HSE run on 4H-silicon carbide, P–C complex (P_{Si}–C_{i}), 4H structure, Si h-site, defect charge +1, spin state S = 1, approximate point group Cs (remark: such values missed their lab check; not corrected for spin contamination; values under 150 MHz may be the supercell's) finished: axial ZFS DSS from the spin-spin interaction alone = 1819 MHz, absolute value of the rhombic ZFS parameter E (spin-spin part) = 114 MHz